- PtNi4Al5 in P4/mmm: MACE-MPA-0 (machine-learned potential) formation energy -0.72 eV per atom
- ordered Cd0.5Hg0.5S0.5Te0.5 in Pmm2, #25: PBE+D4 formation energy -0.32 eV per atom
- ordered In2CTe0.5Se0.5 in R3m, #160: r2SCAN+D3(BJ) formation energy 0.29 eV per atom
- PtAg3 in Pm-3m: vdW-DF2 formation energy -0.03 eV per atom